DFT (r2SCAN) predicts that Ba2LaTaO6 in C2/m has a gap slope with pressure of 11.7 meV/GPa, a theoretical gap slope with log volume of -1.53 eV, a theoretical least direct gap slope with log volume of -3.03 eV and a hydrostatic bulk modulus of 131 GPa.

r2SCAN+rVV10 predicts that TcH3C2O2Cl2 in P-1, triclinic has a gap slope with pressure of -50.8 meV/GPa, a theoretical gap slope with log volume of 0.68 eV, a theoretical least direct gap slope with log volume of 0.69 eV, a log moment slope with log volume of 0.14 and a hydrostatic bulk modulus of 13.5 GPa.